Computed values

r²SCAN, at 300 K with vibrations predicts that Cu4ZnSn in F-43m has a mean atomic volume at room temperature (r²SCAN, lattice vibrations included) of 14.06 Å³ per atom.
r2SCAN meta-GGA predicts that aluminum titanate (Al2TiO5) in #15 has a calculated band gap of 2.89 eV.
r2SCAN meta-GGA gives Re2SiO6 in #162 a shear modulus of elasticity of 213 GPa and a Young's modulus (Y) of 528 GPa.
r2SCAN meta-GGA gives dimanganese nitride (Mn2N) in #136 a volumetric mass density of 6.03 g cm⁻³, a ΔE vs. competing phases of 5 meV/atom, an E_coh per atom of 4.24 eV/atom and a density of states at the Fermi energy of 0.29 per eV per atom. In experiments on Mn2N (phase not stated), the density is 6.51 g/cm³ (X-ray).
r2SCAN meta-GGA gives Ti2Ni2In in #127 a bulk modulus K of 151 GPa.
r2SCAN meta-GGA predicts that TmTa5B12 in #191 (remark: 4f levels left out) has a calculated band gap of 0.00 eV.
r2SCAN meta-GGA predicts that Cr3GeB4 in #187 has a heat of formation of -0.27 eV/atom.
r2SCAN meta-GGA predicts that Si7P9H3 in P3 has a bulk modulus K of 24 GPa.